Simulation summary

## TiSrO3 in Imma
r²SCAN results
ρ_calc: 5.114 g/cm³
mean distance to the closest neighbouring atom: 2.092 Å
cell parameter a: 5.522 Å
unit cell dimension b: 7.804 Å
lattice parameter c: 5.530 Å
avg. NN distance at the Sr site (8 neighbors): 2.722 Å
experiment: TiSrO3 (Pm-3m): density = 5.12 g/cm³ (293 K)

## α-SnS, external pressure of 3 GPa
r2SCAN+rVV10 results
calculated Eg: 0.6 eV
experiment: SnS (orthorhombic, Pnma) at ambient pressure: band gap = 1.1 eV (approximate)

## CsSnTe2S in P1
TASK results
mh* (harmonic average over directions): 0.740 m0

## ZrCo4Cu in F-43m
PBEsol results
net spin moment: 0.7 μB per atom

## NiSrSi in P4/nmm, (001) biaxial strain, ε = +1%
HISS results
lowest zone-center optical phonon frequency (negative if imaginary): 43.83 cm⁻¹

## VHfWO6 in P312
HSE06 results
remark: not the ground state; doubtful
calculated Eg: 0.6 eV

## Al5Ni in P4/mmm
EAM (force field) results
remark: without LO-TO splitting
highest optical phonon frequency at Γ: 292 cm⁻¹

## PbCaBa2S4 in P2/m
PBEsol results
atomic volume: 28 Å³ per atom

## ZrGeO4 in Cmmm
PBEsol results
bulk modulus K: 218 GPa
experiment: ZrGeO4 (I41/a): bulk modulus = 238 GPa

## NbLaMg2O6 in R3
r2SCAN+D3(BJ) results
remark: doubtful: it includes the strain energy of another functional's geometry
formation energy from the elements: -3.2 eV/atom

## Ag3As11 in Cm
HSE06 results
atomic volume: 25 Å³ per atom

## MgRbH2F in P4/mmm, under uniaxial strain of +2.25% in the [110] direction
SOGGA11 results
lowest zone-center optical phonon frequency (negative if imaginary): 107.0 cm⁻¹
ε∞ (isotropic average): 2.916
static refractive index n(0) averaged over directions: 1.708